{"formula": "PtAg", "sg": "R-3m", "case": "+1% biaxial strain in the (0001) plane", "xc": "PBEsol", "theoretical electronic band gap [eV]": 0.00}
{"formula": "La4CoBi2", "sg": "No. 11", "xc": "r²SCAN", "theoretical electronic band gap [eV]": 0.00}
{"formula": "SrCaFeGeO6", "sg": "No. 216", "case": "in the SrCaFeSnO6 lattice", "xc": "LDA+U", "theoretical electronic band gap [eV]": 0.00}
{"formula": "Cd2SnSSe2", "sg": "No. 164", "xc": "HSE06", "remark": "doubtful", "theoretical electronic band gap [eV]": 0.21}
{"formula": "MgZn3Hg2S2Se4", "sg": "No. 8", "xc": "HSE06", "theoretical electronic band gap [eV]": 1.50}
{"formula": "HfTi2Zn3", "sg": "P4/mmm", "xc": "HSE06", "theoretical electronic band gap [eV]": 0.00}
{"formula": "HfPt2S2Se4", "sg": "No. 156", "case": "-2.4% biaxial strain parallel to (0001)", "xc": "sX-LDA", "theoretical electronic band gap [eV]": 0.57}
{"formula": "TiMoTaC3", "sg": "P3m1", "xc": "HSE06", "theoretical electronic band gap [eV]": 0.00}
{"formula": "Ba2Ag6In", "sg": "No. 164", "xc": "HSE06", "theoretical electronic band gap [eV]": 0.00}
{"formula": "MnIr2Al3", "sg": "P4/mmm", "case": "-3.6% biaxial strain in the (110) plane", "xc": "PBEsol+DMFT", "theoretical electronic band gap [eV]": 0.00}
{"formula": "C4H5BrClN3", "sg": "No. 2", "case": "at p = 1.5 GPa", "xc": "rVV10", "theoretical electronic band gap [eV]": 2.13}
{"formula": "BeZn3Se4", "sg": "No. 215", "case": "+3% uniaxial deformation along [001]", "xc": "r²SCAN", "theoretical electronic band gap [eV]": 2.37}